DFT results

Task: estimate the optPBE-vdW result for Co5Ni3B4 in Amm2 (remark: doubtful: it includes the strain energy of another functional's geometry).
Answer: ΔH_f -0.19 eV/atom

Q: What does r2SCAN+SOC give for AuSb in Fm-3m, #225?
A: The mean density of states in a window of roughly ±0.2 eV centred on E_F is 0.461 states/eV per atom and the mean Fermi speed is 12.77 10⁵ m/s.

Q: What does PBEsol+DMFT give for CrMn₂Ni in Fm-3m, #225?
A: The maximum dynamically screened moment of a d shell in the paramagnetic state is 1.844 Bohr magnetons, the maximum equal-time d-shell moment is 2.658 Bohr magnetons and the quasiparticle mass renormalization is 3.235.

Task: estimate the r²SCAN result for the (10-10) TaCrAlC surface in P6₃mc, #186 (7.7 Å thick film).
Answer: mean nearest-neighbour (NN) spacing 2.188 Å, vertical distance between the film's topmost and bottommost nuclei 6.898 Å and shortest interatomic contact 1.938 Å

Q: What does r²SCAN give for a neutral Li_Y center in Li₂LaYTe₄ in P2/m, #10 (calculated in a cell of 32 atoms) (remark: doubtful: the moment doesn't fit the electron count, so bands are partly filled on this k-mesh)?
A: The total spin magnetic moment of the cell is 0.987 Bohr magnetons and the maximum atom-resolved spin moment is 0.116 Bohr magnetons.

Task: estimate the optB86b-vdW result for the (101) NbNi₄Al₅ surface in P4/mmm, #123 (8.4 Å thick film).
Answer: calculated VBM–CBM gap 0.00 eV

Q: What does MS2 give for a Sc_Nb center in 1T-niobium(IV) selenide (25% Sc doping)?
A: The mean density of states in a window of roughly ±0.4 eV centred on E_F is 0.421 states/eV per atom.

Q: What does PET-OMat-S (machine-learned potential) give for FeCo3Pt2Ni6 in Immm?
A: The isotropic shear modulus μ (Hill approximation) is 87.81 GPa, the E_Hill is 227.0 GPa, the highest phonon frequency at q = 0 for the cell used in the calculation is 255.4 cm⁻¹, the energy of mixing ΔE_mix (reference states: FePt₅Ni₆ and FeCo₅Ni₆, both in space group Immm) is -3.182 meV atom⁻¹, the Poisson's ratio (Hill) is 0.293 and the polycrystalline longitudinal elastic wave velocity v_l is 5.116 km/s.

Q: What does r2SCAN+D3(BJ)-ATM give for a neutral v_Rh center (site 3 of 3) in Rh₅Sn in Cmmm, #65 (36-atom cell, Rh-rich growth conditions)?
A: The energy of formation is 1.72 eV.

Q: What does r²SCAN give for an As_N center (site 2 of 8) in In₅Ga₂AlN₈ in P3m1, #156 (1 out of 24)?
A: The ΔE_sub is 1.84 eV.

Q: What does r²SCAN give for a Ta_Ca center in K2NiF4-type calcium orthosilicate (1 out of 10)?
A: The calculated widest band gap in the vicinity of the Fermi level is 2.836 eV and the calculated E_gap (HOMO-LUMO) is 1.043 eV.

Task: estimate the PBEsol result for the (100) Ca₂MgPd₂ surface in Immm, #71 (6.5 Å thick film).
Answer: specific surface energy 1.02 J m-2

Task: estimate the r2SCAN+rVV10 result for a sheet of CaSn2S5 in Pmmn (1 layer).
Answer: harmonic mean of the directional hole effective masses 0.672 m0

Q: What does r2SCAN+rVV10 give for copper(II) metasilicate in Pmma, #51 (remark: not the ground state)?
A: The maximum atom-resolved spin moment is 0.723 Bohr magnetons.

Q: What does vdW-DF3-opt1 give for HfWC in P31m?
A: The mean density of states in a window of roughly ±0.4 eV centred on E_F is 0.479 states/eV per atom.

Q: What does PBEsol give for the (11-20) GaB₂P₂Sb surface in P3m1, #156 (5.4 Å thick film)?
A: The specific surface energy is 0.94 J m-2.